{"compound": "InGaZnO4 (amorphous, low density, 5.53 g/cm³)", "system": "Ga atom (bonded to 6 O at 1.85 to 2.31 Å), defect-free, quenched sample 7", "method": "HSE06 on r2SCAN geometries", "remark": "such values missed their lab check; a learned potential made the glass; the sign means little, as η is near 1", "NQCC C_Q for Ga-71 [MHz]": 30.9}